Calculated properties

Ba2CaRuO6 [Fm-3m, no. 225] / HSEsol (remark: not the ground state) / mean density of states in a window of roughly ±0.4 eV centred on EF 0.300 states/eV per atom / spin polarisation near the Fermi level 99.92 % / highest spin moment of any atom 1.244 Bohr magnetons
Ca6RhPt [P-31c, no. 163], neutral Rh vacancy (V_Rh), 32-atom cell, chemical potentials of the pure elements / PET-MAD-S 1.6 (machine-learned potential) / formation enthalpy 0.88 eV
LaMn2B2 [Fmmm, no. 69] / DFT (LDA) / net magnetic moment μ 0.48 μB/atom
Hf2Mo2C3 [C2/m, no. 12], (001) surface plane, 5.2 Å slab / DFT-r2SCAN / surface energy 2.42 J m-2